{"formula": "monolayer Sb2Te3 on NiTe2", "xc": "r2SCAN+rVV10", "unrelaxed work of separation [J/m²]": 0.316, "spacing [Å]": 3.37, "work function of the contact [eV]": 4.65, "change of vacuum level on adding the sheet [eV]": -0.139}
{"formula": "trigonal SrCuAlSi2S7", "sg": "No. 144", "xc": "DFT (r2SCAN)", "strain at the best simple match to GaAs(111) that keeps its symmetry [%]": 2.2}
{"formula": "monolayer WSe2 on VS2", "xc": "r2SCAN+rVV10", "unrelaxed work of separation [J/m²]": 0.325, "spacing [Å]": 3.33, "work function of the contact [eV]": 5.68, "change of vacuum level on adding the sheet [eV]": -0.439}
{"formula": "monoclinic In2Ge2O7(010) with a scheelite CaWO4(101) overlayer", "xc": "r2SCAN+rVV10 with HSE06 band edges", "valence offset (film less substrate) [eV]": 1.20, "conduction offset (film less substrate) [eV]": 2.90}
{"formula": "cubic SrTiO3(110) with a rhombohedral LaAlO3(10-14) overlayer", "xc": "r2SCAN+rVV10 with HSE06 band edges", "valence offset (film less substrate) [eV]": -0.149, "conduction offset (film less substrate) [eV]": 1.76, "experimental value": "the interface of SrTiO3 with LaAlO3: valence band offset = 0.15 eV (LaAlO3's edge is the higher)"}
{"formula": "junction between InGaAs (75% In) and AlAsSb (87.5% Sb) grown on In0.75Ga0.25As(110)", "xc": "HSE06 with spin–orbit coupling", "electron barrier from the first layer into the second [eV]": 1.02, "hole barrier from the first layer into the second [eV]": -0.287, "calculated first layer's gap [eV]": 0.421, "calculated second layer's gap [eV]": 1.16}
{"formula": "monoclinic MnPS3(001) with a trigonal BeF2(10-10) overlayer", "xc": "r2SCAN+rVV10 with HSE06 band edges", "valence offset (film less substrate) [eV]": -5.72, "conduction offset (film less substrate) [eV]": 2.36}
{"formula": "cubic BeSe(110) with a SiO2(001) [P41212] overlayer", "xc": "r2SCAN+rVV10 with HSE06 band edges", "valence offset (film less substrate) [eV]": -2.98, "conduction offset (film less substrate) [eV]": 1.24}
{"formula": "BiOCl monolayer contacted by RuO2(110)", "xc": "r2SCAN+rVV10 with HSE06 band edges", "remark": "the sheet didn't stay whole; this method failed a lab check: a barrier's change between two contacts, against spectra", "hole barrier [eV]": 3.01}
{"formula": "junction between In0.125Al0.3125Ga0.5625N and GaN grown on GaN(0001)", "xc": "HSE06 with spin–orbit coupling", "electron barrier from the first layer into the second [eV]": -0.00721, "calculated first layer's gap [eV]": 3.24, "calculated second layer's gap [eV]": 3.22}
{"formula": "BiTeCl on TiNBr", "xc": "r2SCAN+rVV10", "binding energy [meV/Å²]": 9.41, "spacing [Å]": 3.35, "interface dipole [eV]": 0.00440}
{"formula": "InTe-II (100)", "xc": "r2SCAN+rVV10", "work function [eV]": 4.5}
{"formula": "α-Ga(001) grown on tetragonal ZrO2(001), lattice match 3", "xc": "r2SCAN+rVV10", "shortest distance across [Å]": 2.03, "interface dipole [eV]": 0.0830}
{"formula": "Au3Pt in contact with a-HfSiO4", "xc": "DFT (r2SCAN)", "remark": "a learned potential made the glass; this method failed a lab check: effective work function on HfO₂", "effective work function [eV]": 5.22}
{"formula": "Mn7C3", "sg": "Pnma", "xc": "DFT (r2SCAN)", "work of adhesion to Zn(0001) by r2SCAN [J/m²]": 1.54, "energy of the interface with Zn(0001) by r2SCAN [J/m²]": 0.47, "wetting ratio with Zn(0001) by r2SCAN": 1.98}
{"formula": "ZrSe3 monolayer contacted by W(111)", "xc": "r2SCAN+rVV10 with HSE06 band edges", "remark": "the sheet didn't stay whole; this method failed a lab check: a barrier's change between two contacts, against spectra", "electron barrier [eV]": 0.230, "hole barrier [eV]": 0.994}
{"formula": "L12 NbRh3(110) grown on cubic CaS(100), lattice match 2", "xc": "r2SCAN+rVV10", "remark": "this method failed a lab check: work of separation", "work of separation [J/m²]": 1.50}
{"formula": "HfSSe on WSSe", "xc": "r2SCAN+rVV10", "binding energy [meV/Å²]": 15.9, "spacing [Å]": 3.52, "interface dipole [eV]": 0.0732}
{"formula": "cubic SiGe(110) with an orthorhombic CaTiO3(001) overlayer", "xc": "r2SCAN+rVV10 with HSE06 band edges", "valence offset (film less substrate) [eV]": -3.81, "conduction offset (film less substrate) [eV]": -0.887}
{"formula": "cubic LaZn(100) grown on orthorhombic SrSnO3(101), lattice match 2", "xc": "r2SCAN+rVV10", "remark": "this method failed a lab check: work of separation", "work of separation [J/m²]": 2.34}
{"formula": "monoclinic Ta7C3", "sg": "No. 12", "xc": "DFT (r2SCAN)", "energy of formation [eV per atom]": -0.6}
{"formula": "trigonal SiO2(01-11) with a cubic PbSe(110) overlayer", "xc": "r2SCAN+rVV10 with HSE06 band edges", "valence offset (film less substrate) [eV]": 3.65, "conduction offset (film less substrate) [eV]": -3.90}
{"formula": "tetragonal CaErIr2 (114)", "sg": "No. 123", "xc": "DFT (r2SCAN)", "surface energy [J/m²]": 1.5}
{"formula": "cubic LiBr(100) grown on tetragonal Sr3Ti2O7(001)", "xc": "r2SCAN+rVV10", "work of separation [J/m²]": 0.915, "shortest distance across [Å]": 2.02, "interface dipole [eV]": 3.07}